First-principles data

1. tungsten silicide [I4/mmm], Ca impurity, chemical-potential range limited by precipitation of the pure elements or by vacancies forming spontaneously, without other compounds as competing phases: r2SCAN (remark: this method missed its lab check; may not be converged with the cell's size; this route is in doubt) equilibrium activation energy of diffusion by Si vacancies, from its most stable site (W-rich) 2.07 eV, equilibrium activation energy of diffusion by Si vacancies, from its most stable site (Si-rich) 3.24 eV